Computed values

With DFT (PBEsol), we obtain for orthorhombic SnPtO4 (Fdd2) an electron band mass of 0.48 m₀.
Calculations on HfZrS4 (P2/m) (-2.4% biaxial strain in the (001) plane, other dimensions held) with r²SCAN+D3(BJ) yield a strain energy per atom of 9.442 meV atom⁻¹ and a mean in-plane stress σ∥ (positive = tensile) of -2.863 GPa.
Calculations on tetragonal MoIrGeSi (P4mm) with PET-OMat-S (machine-learned potential) yield an atomic volume of 14.3 A^3/atom.
Calculations on monoclinic Ag4Sn (C2/m) with PET-MAD-S 1.6 (machine-learned potential) (remark: doubtful) yield a formation enthalpy of 0.03 eV per atom.
With DFT (r2SCAN), we obtain for rhombohedral ordered In0.8Ga0.2P0.8Sb0.2 (R3m) a formation enthalpy of -0.30 eV per atom.
With PBEsol on HSE06 bands + SOC, we obtain for trigonal GaAl2N3 (P3m1) an electron mobility averaged over all directions at 300 K of 514.4 cm2/V·s, an electron mobility in the ab plane at 300 K of 506.4 cm2/V·s, a μe along c at 300 K of 530.3 cm2/V·s, a μe along the stress axis at 300 K of 530.3 cm2/V·s, a μn (⊥ stress, avg., 300 K) of 506.4 cm2/V·s and a μp at 300 K (isotropic average) of 34.50 cm2/V·s.
Calculations on orthorhombic Sr2MgAs2 (Cmc21) with PET-MAD-S 1.6 (machine-learned potential) yield a formation enthalpy of -1.29 eV per atom.
With r²SCAN+D3(BJ), we obtain for orthorhombic LiAgS (Pmn21) an atomic volume of 17.3 A^3/atom.